DFT results

wurtzite aluminum nitride (P6₃mc, no. 186), N vacancy complexed with a Ca atom occupying an Al lattice site, total magnetization (μB): 1 for q = +1, 0 for q = 0 by DD-r²SCAN (remark: such values missed their lab check) => vertical emission energy if radiative (electron capture at charge +1) 2.95 eV, vertical photoionization energy (electron release from charge 0) 5.54 eV, vertical emission energy if radiative (hole capture at charge 0) 1.10 eV, vertical photoionization energy (hole release from charge +1) 3.69 eV